Simulation summary

Q: What does vdW-DF3-opt2 give for ordered Zr0.5Ti0.5Se2 (#10)?
A: The energy of formation is -1.2 eV/atom.